Q: What does LAK on r2SCAN geometries give for an O atom (bonded to 2 Ga and 1 Zn; 3.21 Å from the defect) at an O vacancy holding one H (charge +1; as H on metal; the missing O was bonded to 1 In and 2 Zn; nearest metals Zn at 1.8 Å, Zn at 1.9 Å, In at 2.8 Å, Zn at 2.8 Å and Zn at 3.3 Å) in amorphous 1:1:2 indium-gallium-zinc oxide (remark: such values missed their lab check; a learned potential made the glass)?
A: The C_Q (e²qQ/h) of ¹⁷O is 3.60 MHz.

Q: What does LAK on r2SCAN geometries give for an O atom (bonded to 2 In and 2 Ga; 2.71 Å from the defect) at an O vacancy holding one H (charge +1; as H on metal; the missing O was bonded to 3 In and 1 Ga; nearest metals Ga at 2.0 Å, In at 2.3 Å, In at 2.4 Å, In at 2.5 Å and In at 2.9 Å) in amorphous 3:1:1 indium-gallium-zinc oxide (remark: such values missed their lab check; a learned potential made the glass)?
A: The C_Q (e²qQ/h) of ¹⁷O is 3.19 MHz.